Calculated properties

Formula	Space group	Case	Theory	Remark	Result
hexagonal silver nickel oxide	P6$_3$/mmc, No. 194	-	AM05	-	calculated band gap 0.00 eV
SrCaPI	P4/mmm, No. 123	-	PBEsol	without LO-TO splitting	highest zone-center phonon 207 cm⁻¹
Mn2PBr	R-3m	-	PBEsol	not the ground state	density of states within about 0.2 eV of the Fermi level 0.637 states/eV per atom; mean Fermi velocity 2.567 10⁵ m/s; spin polarisation near the Fermi level -22.97 %; largest spin moment on one atom 2.562 μB
hexagonal Fe2AsBr	P-6m2	P = 10 GPa	rev-vdW-DF2	-	density of states within about 0.2 eV of the Fermi level 0.928 states/eV per atom; mean Fermi velocity 2.149 10⁵ m/s; spin polarisation near the Fermi level -38.42 %; largest spin moment on one atom 1.701 μB
SrCu$_2$Ga	R$\bar{3}$m, No. 166	-	PBE	-	density of states within about 0.2 eV of the Fermi level 0.481 states/eV per atom; mean Fermi velocity 6.281 10⁵ m/s
GeSi7	Cm	-	r2SCAN	-	calculated band gap 0.75 eV
HfWO$_5$	Cm, No. 8	-0.5% biaxial strain in the (100) plane	PBEsol	-	longest distance from W to its first shell of neighbours 2.100 Å; strain normal to the (100) plane 0.434 %
ordered Al$_{0.8}$Ga$_{0.2}$N	R3m, No. 160	+0.8% biaxial strain in the (0001) plane	PBEsol	-	volume 10.8 Å³ per atom
2H-Si$_{0.5}$Ge$_{0.5}$	-	+3% biaxial strain in the (0001) plane, other dimensions held	Tersoff (force field)	-	lowest optical phonon at the zone centre (negative if imaginary) 120.8 cm⁻¹
Sr2HfTiO6	P4/mmm	at 3 GPa	optB88-vdW	doubtful	hole mass (harmonic mean over directions) 1.213 m_e
Ru$_2$CoPdSi$_8$	R3m, No. 160	-	SevenNet-l3i5 (machine-learned potential)	-	formation energy -0.39 eV per atom
Co$_3$PtSi$_4$	R3, No. 146	+1.12% shear strain between [11-20] and [0001]	PBE	-	density of states within about 0.2 eV of the Fermi level 0.431 states/eV per atom; energy relative to the unstrained cell 0.362 meV/atom; shear stress 0.861 GPa